{"compound": "InGaZnO4 (indium gallium zinc oxide)", "space_group": "P2/m", "system": "Al_Zn-v_O complex, ordered cation arrangement, at the O site with 2 Ga and 2 Zn nearest neighbours, mean distance 2.03 Å, net magnetization 1 μB in charge state +2 and 0 μB in charge state +1, metastable structure in charge state +2", "method": "r2SCAN + one-dimensional multiphonon theory with HSE06 coupling", "remark": "one charge is never the lowest (negative U); the pair isn't bound at some charges; depends on where the coupling is taken; such values missed their lab check badly, and real capture can be far faster", "hole capture cross-section σ_p at 300 K via direct multiphonon emission, defect charge q = +1 before capture [cm²]": 2.1e-19}
{"compound": "4H-carborundum", "system": "O_i, total magnetic moment 1 μB for q = -1 and 0 μB for q = -2, metastable configuration at q = -1", "method": "DD-r2SCAN + one-dimensional multiphonon theory with HSE06 coupling", "remark": "one charge is never the lowest (negative U); the carrier changes its orbital on the way; such values missed their lab check badly, and real capture can be far faster", "electron trapping cross-section at 300 K, direct multiphonon mechanism, trap charge -1 before capture [cm²]": 1.5e-21}
{"compound": "wurtzite gallium mononitride", "system": "Be_Ga, total magnetization (μB): 1 for q = 0, 0 for q = -1", "method": "HISS + one-dimensional multiphonon theory with HSE06 coupling", "remark": "this level is far from its measurements; from an extrapolated curve; other routes probably dominate; such values missed their lab check badly, and real capture can be far faster", "hole capture cross-section σ_p at 300 K via direct multiphonon emission, defect charge q = -1 before capture [cm²]": 6.4e-17}
{"compound": "monoclinic hafnium(IV) oxide", "system": "As_O, O site type: 4 × Hf at mean 2.20 Å, spin polarization 0 μB at q = +3 and 1 μB at q = +2, metastable minimum used for q = +2", "method": "HSE06 + one-dimensional multiphonon theory", "remark": "it has rearranged away from the named sites; one charge is never the lowest (negative U); from an extrapolated curve; near or past the s-wave limit, so it only shows fast capture; such values missed their lab check badly, and real capture can be far faster", "electron trapping cross-section at 300 K, direct multiphonon mechanism, trap charge +3 before capture [cm²]": 4.7e-14, "electron trapping cross-section at 150 K, direct multiphonon mechanism, trap charge +3 before capture [cm²]": 7.5e-14, "electron trapping cross-section at 450 K, direct multiphonon mechanism, trap charge +3 before capture [cm²]": 3.9e-14, "direct multiphonon rate coefficient for electron capture at T = 300 K into the defect with initial charge q = +3 [cm³/s]": 4.4e-07, "E_a of the electron capture cross section around 300 K, defect initially in charge state +3 [eV]": -0.01}
{"compound": "beta-trisilicon tetranitride", "system": "Ir_Si, total magnetization (μB): 0 for q = -3, 1 for q = -4", "method": "r2SCAN + one-dimensional multiphonon theory with HSE06 coupling", "remark": "an unsure charge correction; other routes probably dominate; the repulsion is overstated; such values missed their lab check badly, and real capture can be far faster", "electron trapping cross-section at 300 K, direct multiphonon mechanism, trap charge -3 before capture [cm²]": 3e-23}
{"compound": "diamond cubic elemental silicon", "system": "C_Si-v_Si complex, total magnetization (μB): 1 for q = -1, 0 for q = -2", "method": "HSE06 + one-dimensional multiphonon theory", "remark": "the spin is unsure; such values missed their lab check badly, and real capture can be far faster", "electron trapping cross-section at 300 K, direct multiphonon mechanism, trap charge -1 before capture [cm²]": 1.3e-16, "electron trapping cross-section at 150 K, direct multiphonon mechanism, trap charge -1 before capture [cm²]": 1.4e-17, "electron trapping cross-section at 450 K, direct multiphonon mechanism, trap charge -1 before capture [cm²]": 2.6e-16, "direct multiphonon rate coefficient for electron capture at T = 300 K into the defect with initial charge q = -1 [cm³/s]": 2.6e-09, "E_a of the electron capture cross section around 300 K, defect initially in charge state -1 [eV]": 0.06}
{"compound": "corundum (aluminum(III) oxide)", "system": "v_O, total magnetization (μB): 0 for q = 0, 1 for q = -1", "method": "r2SCAN + one-dimensional multiphonon theory with HSE06 coupling", "remark": "one charge is never the lowest (negative U); from an extrapolated curve; such values missed their lab check badly, and real capture can be far faster", "electron trapping cross-section at 300 K, direct multiphonon mechanism, trap charge 0 before capture [cm²]": 2.5e-22}
{"compound": "hexagonal lanthanum sesquioxide", "space_group": "P-3m1", "system": "v_O, O site type: 4 × La at mean 2.39 Å, spin polarization 0 μB at q = +2 and 1 μB at q = +1, metastable minimum used for q = +1", "method": "HSE06 + one-dimensional multiphonon theory", "remark": "from an extrapolated curve; other routes probably dominate; such values missed their lab check badly, and real capture can be far faster", "electron trapping cross-section at 300 K, direct multiphonon mechanism, trap charge +2 before capture [cm²]": 8.8e-17, "electron trapping cross-section at 150 K, direct multiphonon mechanism, trap charge +2 before capture [cm²]": 1.4e-16, "electron trapping cross-section at 450 K, direct multiphonon mechanism, trap charge +2 before capture [cm²]": 6.4e-17, "direct multiphonon rate coefficient for electron capture at T = 300 K into the defect with initial charge q = +2 [cm³/s]": 1e-09, "E_a of the electron capture cross section around 300 K, defect initially in charge state +2 [eV]": -0.02}
{"compound": "α-quartz silicon(IV) oxide", "space_group": "P3_221", "system": "Sc_Si, total magnetic moment 2 μB for q = +1 and 1 μB for q = 0, metastable configuration at q = +1", "method": "r2SCAN + one-dimensional multiphonon theory with HSE06 coupling", "remark": "the same atoms are lower as another defect; one charge would lose its carrier to a band; such values missed their lab check badly, and real capture can be far faster", "hole capture cross-section σ_p at 300 K via direct multiphonon emission, defect charge q = 0 before capture [cm²]": 2.6e-18}
{"compound": "beta-gallium sesquioxide", "system": "v_O, O site type: 3 × Ga at mean 1.87 Å, spin polarization 1 μB at q = +1 and 0 μB at q = 0, metastable minimum used for q = +1", "method": "HSE06 + one-dimensional multiphonon theory", "remark": "one charge is never the lowest (negative U); such values missed their lab check badly, and real capture can be far faster", "electron trapping cross-section at 300 K, direct multiphonon mechanism, trap charge +1 before capture [cm²]": 3.9e-14, "electron trapping cross-section at 150 K, direct multiphonon mechanism, trap charge +1 before capture [cm²]": 2.5e-14, "electron trapping cross-section at 450 K, direct multiphonon mechanism, trap charge +1 before capture [cm²]": 5.9e-14, "direct multiphonon rate coefficient for electron capture at T = 300 K into the defect with initial charge q = +1 [cm³/s]": 8.8e-07, "E_a of the electron capture cross section around 300 K, defect initially in charge state +1 [eV]": 0.03}